First-principles data

AgLi$_3$O$_2$ [No. 72]; DFT (r2SCAN); density: 4.26 g/cc; energy above the convex hull of competing phases: 86 meV per atom; atomization energy per atom: 3.68 eV per atom
Ga$_2$H$_2$O$_7$Sr$_3$ [No. 12], spin-restricted; r²SCAN+rVV10; cell volume per atom: 11.7 Å3/atom